First-principles data

crystal	symmetry	functional	near-Fermi-level density of states (DOS, window half-width ≈ 0.4 eV) [states/eV per atom]
WSiGe	No. 59	DFT (r2SCAN)	0.158